DFT results

[r2SCAN ΔSCF on r2SCAN+rVV10 geometries] amorphous SiO2 with 4.1 Si-CH3 per nm², C atom (in C3H6O2; bonded to 2 O and C, and to C of the surface) of reacted EtCOOH (turned into C4H9O2 (with CH3 from the slab, on Si)), coverage 0.69 per nm² (remark: not checked against measurements; one small patch, and a learned potential made the glass; other products may be lower): core-level C 1s binding-energy shift (relative to C bonded to 2 O and C in gaseous EtCOOH) = -1.90 eV, initial-state part of the C 1s shift (relative to C bonded to 2 O and C in gaseous EtCOOH) = -0.50 eV, final-state (screening) part of the C 1s shift (relative to C bonded to 2 O and C in gaseous EtCOOH) = -1.40 eV
[r2SCAN ΔSCF on r2SCAN+rVV10 geometries] hydroxyl-covered monoclinic HfO₂(-111) with OH densities of 2.3 nm⁻² (terminal) and 2.3 nm⁻² (bridging), C atom (bonded to 2 H and 2 C) of intact adsorbed EtCOOH, coverage = 0.76/nm2 (remark: not checked against measurements; at best metastable, as a reacted form is lower): core-level C 1s binding-energy shift (relative to C bonded to 2 H and 2 C in gaseous EtCOOH) = -0.64 eV, initial-state part of the C 1s shift (relative to C bonded to 2 H and 2 C in gaseous EtCOOH) = 0.41 eV, final-state (screening) part of the C 1s shift (relative to C bonded to 2 H and 2 C in gaseous EtCOOH) = -1.05 eV
[r2SCAN ΔSCF on r2SCAN+rVV10 geometries] Ta(110) (clean surface), C atom (in CH3O; bonded to 3 H and O) of reacted MeOH (split into CH3O (on Ta) and H (on Ta)), coverage = 0.81/nm2 (remark: not checked against measurements; other products may be lower): core-level C 1s binding-energy shift (relative to C bonded to 3 H and O in gaseous MeOH, after adding the adsorbate-free surface's work function) = -1.30 eV, initial-state part of the C 1s shift (relative to C bonded to 3 H and O in gaseous MeOH, after adding the adsorbate-free surface's work function) = 1.61 eV, final-state (screening) part of the C 1s shift (relative to C bonded to 3 H and O in gaseous MeOH, after adding the adsorbate-free surface's work function) = -2.91 eV
[PBEsol ΔSCF on r2SCAN+rVV10 geometries] Ir(111) (clean surface), C atom (in C2H6ClSi; bonded to 3 H and Si; one of 2 alike) of reacted SiMe2Cl2 (split into C2H6ClSi (on Ir) and Cl (on Ir)), coverage = 0.98/nm2 (remark: not checked against measurements; other products may be lower): core-level C 1s binding-energy shift (relative to C bonded to 3 H and Si in gaseous SiMe2Cl2, after adding the adsorbate-free surface's work function) = -1.49 eV
[PBEsol ΔSCF on r2SCAN+rVV10 geometries] amorphous Si₃N₄ slab terminated by NH₂ (4.3 nm⁻²) and NH (4.3 nm⁻²), C atom (in C2H4; bonded to 2 H and C, and to N of the surface) of reacted C2H4 (inserted into a surface Si-N bond), coverage = 0.86/nm2 (remark: not checked against measurements; one small patch, and a learned potential made the glass; the surface is metastable, as it has a lower form; other products may be lower): C 1s CLS vs. the C site with 2 H and one C as bonded neighbors in gas-phase C₂H₄ = -1.89 eV
[PBEsol ΔSCF on r2SCAN+rVV10 geometries] bare alpha-Al₂O₃ (0001), C atom (in C5H5; bonded to H and 2 C, and to Al of the surface) of reacted ZrCp(NMe2)3 (split into C6H18N3Zr (on Al and O) and C5H5 (on Al)), coverage = 0.73/nm2 (remark: not checked against measurements; other products may be lower): core-level C 1s binding-energy shift (relative to C bonded to H, 2 C and Zr in gaseous ZrCp(NMe2)3) = -1.50 eV
[PBEsol ΔSCF on r2SCAN+rVV10 geometries] bare Mo(110), C atom (bonded to O, and to 3 Mo of the surface) of intact adsorbed CO, coverage 0.89 per nm² (remark: not checked against measurements): C 1s CLS vs. O-bonded C in gas-phase CO (WF of the adsorbate-free surface added) = -6.84 eV
[PBEsol ΔSCF on r2SCAN+rVV10 geometries] Ru(0001) (clean surface), C atom (in C14H17Ru; bonded to 3 H and C) of the adsorbed product of the step Ru(EtCp)2 → C14H17Ru* + H* (Ru(EtCp)2 dissociates at a C-H bond of an ethyl's CH3), coverage = 0.99/nm2 (remark: not checked against measurements; the product may have lower forms; the hole is probably overscreened in this small cell; a charge-transfer final state, so the main line may lie higher): core-level C 1s binding-energy shift (relative to C bonded to 3 H and C in gaseous Ru(EtCp)2, after adding the adsorbate-free surface's work function) = 0.72 eV